DFT results

## titanium(III) nitride (TiN) in Fm-3m, decohesion at a (100) layer of niobium atoms substituting for titanium, Nb coverage 2.79 nm⁻², i.e. 1 per 4 surface primitive cells, neutral supercell, 2.12 Å interplanar spacing at the cut, both fracture faces terminated by Ti and N
r2SCAN+rVV10 on r2SCAN geometries results
remark: not checked against measurements
rigid ΔW_sep per Nb atom (doped minus pure crystal): 0.01 eV
ideal cleavage strength (rigid separation, estimated at the opening where the r2SCAN stress peaks): 34.4 GPa
estimated change in peak cohesive stress (σ_max − σ_max,pure)/σ_max,pure at the r2SCAN peak-traction opening: 1.4 %